DFT results

When O_i (q = 0) in Ga2CuAgSe4 [I-4] (32-atom supercell, elemental reference states) is calculated with BLYP (remark: doubtful: it includes the strain energy of another functional's geometry), the defect formation energy is 0.4 eV.
We ran CHGNet 0.3.0 (machine-learned potential) on the (010) surface of HfTiO4 [Pc] (10.0 Å film) and found that its surface energy σ is 1.1 J/m^2.